First-principles data

Task: estimate the r2SCAN+rVV10 result for the etch step (*NH)SiF2(CH3) + HF(g) + H2O(g) → *NH2 + H2O(g) + SiF3(CH3)(g) (HF breaking the last Si-N back bond, with H2O as the proton's relay) on OH-terminated SiO2(101) (α-cristobalite, single silanols, 4.9 OH nm⁻²) (1.63 nm² surface cell) (remark: not checked against measurements).
Answer: co-adsorption energy of the two reactant molecules (negative if bound) -1.42 eV, ΣE(isolated products) − ΣE(isolated reactants) -0.53 eV, reaction energy ΔE at the most favourable site found (isolated reactants to isolated products) -0.64 eV, reaction energy from separated reactants to adsorbed products -1.39 eV and E_des (both gaseous products together) 0.86 eV

Task: estimate the rev-vdW-DF2//r2SCAN+rVV10 result for the etch step (*N)2(*NH)Si(OH) + HF(g) + H2O(g) → (*N)2(*NH)SiF + H2O(g) + H2O(g) (HF replacing OH, with H2O as the proton's relay) on (0001)-oriented β-Si3N4 covered by OH and NH species at respective areal densities of 6.0 and 6.0 per nm² (1.50 nm² surface cell) (remark: not checked against measurements; the surface is metastable, as it has a lower form).
Answer: co-adsorption energy of the two reactant molecules (negative if bound) -1.18 eV and ΣE(isolated products) − ΣE(isolated reactants) -0.28 eV